First-principles data

Crystal & Space group & Functional & Result \\
\hline
Ba₂MgB₂S₆ & C2/m & DFT (r2SCAN) & m_e* along b 0.47 m₀; electron effective mass along a direction 23° from the reciprocal axis c* 1.0 m₀; effective mass of electrons in the [101̄] direction 1.6 m₀ \\
CaCo₂SiAs & I4mm & DFT (r2SCAN) & mean atomic volume 15.4 A^3/atom \\
Rb₂Ce₂Se₅ & Cmce & r²SCAN+rVV10 & centroid of the occupied Se 4p PDOS (E_VBM = 0) -1.86 eV \\
Fe₇Ni₂ & P3̄m1 & DFT (r2SCAN) & bandwidth of hyperbolic dispersion 0.00 eV; mean interband ε″ (800–2500 nm) 29 \\